Calculated properties

beta-Ag2Te (P21/c), (001) surface, 3.8 Å film by optB88-vdW (remark: doubtful) → work function Φ 3.95 eV
In2GaAs3(1 0 0) slab (I-4m2), 8.4 Å film by PBE → computed E_gap 0.86 eV
GeTiO3, 2D form by MACE-MPA-0 (machine-learned potential) → heat of formation -2.41 eV per atom
CdZnSeTe (P3m1), neutral cadmium vacancy (VCd), 36-atom cell by LDA → computed width of the largest electronic gap close to EF 0.930 eV, computed energy gap between occupied and unoccupied states 0.000 eV